Simulation summary

## Ag2Cu2Al (space group R3m), +3.6% uniaxial strain along [0001], other dimensions held
DFT (PBEsol) results
remark: doubtful: the k-mesh, or the interpolation on it, may be too coarse
D(E) averaged from about 0.2 eV below to about 0.2 eV above EF: 0.295 states/eV per atom

## platinum manganese selenide (Pt2MnSe3) (space group P-3m1)
r2SCAN meta-GGA results
remark: doubtful: it includes the strain energy of another functional's geometry
formation energy: -0.42 eV per atom

## tantalum niobium carbide (TaNbC2) (space group P4/mmm)
DFT-LDA results
D(E) averaged from about 0.4 eV below to about 0.4 eV above EF: 0.335 states/eV per atom

## Sc2TlPAs2 (space group P-6m2)
r2SCAN meta-GGA results
D(E) averaged from about 0.2 eV below to about 0.2 eV above EF: 0.291 states/eV per atom